Computed values

Calculations on H diffusion along the Σ5 (001) twist grain boundary in fcc Cu with RPBE (remark: the same calculation in r2SCAN missed its lab check) yield an E(substitutional H) − E(most stable H state there) of 0.51 eV and an energy difference between interstitial H and the most stable state of H there of 0.00 eV.
With r2SCAN, we obtain for H migration along the Σ5 (310)[001] symmetric tilt grain boundary in fcc Ir (remark: this method missed its lab check) an E(substitutional H) − E(most stable H state there) of 1.04 eV and an energy difference between interstitial H and the most stable state of H there of 0.00 eV.